Calculated properties

compound, theory, remark, valence band offset (Al₀.₁₈₇₅Ga₀.₈₁₂₅N relative to In₀.₁₂₅Al₀.₈₇₅N) [eV]
Al0.1875Ga0.8125N/In0.125Al0.875N on AlN(0001), HSE06+SOC, this method failed a lab check: barrier for holes, 0.404